First-principles data

Formula & Symmetry & Method & Remark & Energy relative to the rocksalt structure [meV/atom] \\
\hline
wurtzite MgO & P63mc & PBE & - & 72.00 \\
GeTe & P6₃mc, No. 186 & r2SCAN & doubtful: it includes the strain energy of another functional's geometry & 132.0 \\
GeS & P6₃/mmc, No. 194 & LDA & doubtful: it includes the strain energy of another functional's geometry & 105.4 \\
WC-type NbN & - & LDA & doubtful: it includes the strain energy of another functional's geometry & -200.5 \\